Simulation summary

## L12 Fe3Ge, In substituting for Fe, 1/24 substitution
r2SCAN results
electronic DOS in a window of about ±0.4 eV centered on the Fermi energy: 0.491 states/eV per atom
spin polarization around the Fermi energy: -18.75 %
net magnetic moment of the simulation cell (spin only): 61.92 Bohr magnetons
highest spin moment of any atom: 2.842 Bohr magnetons